DFT results

compound & symmetry & system & functional & median free path (heat carriers) [nm] & median speed (heat carriers) [km/s] & median lifetime (heat carriers) [ps] \\
\hline
Se2TlY & R-3m & at 300 K & r²SCAN+rVV10 & 9.5 & 1.9 & 6.3 \\
CdMg3O4 & Cmmm & at 600 K & r²SCAN & 9.4 & 3.8 & 2.7 \\
HgKSnTe4Tl & I222 & at 300 K & r²SCAN+rVV10 & 14 & 1.2 & 8.9 \\
Cr3NiS6 & R-3 & at 600 K & r²SCAN & 15 & 3.1 & 4.5 \\
SrGeIrO6 & P-31c & at 600 K & r²SCAN & 14 & 2.7 & 5.4 \\
MgTi2O5 & Cmcm & at 300 K & r²SCAN & 8.6 & 3.2 & 3.0 \\
AsCuFeO6 & C2/c & at 300 K & r²SCAN+U & 38 & 3.7 & 10 \\
Bi2Ni4Sb2Zr3 & I-42m & at 600 K & r²SCAN & 39 & 2.4 & 15 \\
Ga3Rb & I-4m2 & at 600 K & r²SCAN & 12 & 2.1 & 5.2 \\
As2Ba4Se & Fd-3m & at 300 K & r²SCAN+rVV10 & 18 & 1.4 & 13 \\
CaMoO6Sr2 & P2_1/c & at 300 K & r²SCAN & 24 & 3.1 & 6.9 \\
K2MgH4 & I4/mmm & at 300 K & r²SCAN & 93 & 3.2 & 25 \\
Bi2MnTe4 & R-3m & at 300 K & r²SCAN+rVV10 & 15 & 1.2 & 12 \\
Cd2V2O7 & C2/m & at 300 K & r²SCAN & 14 & 2.3 & 5.3 \\
CrTiSbO6 & P42nm & at 600 K & r²SCAN+U & 36 & 4.2 & 7.9 \\
Ca2MnO6Sb & P-1 & at 600 K & r²SCAN+U & 15 & 3.7 & 3.4 \\